Calculations on a (1-20)-oriented GdCd5AlSn5Sb3As9 surface [P1] with r²SCAN yield a surface energy of 0.57 J/m2.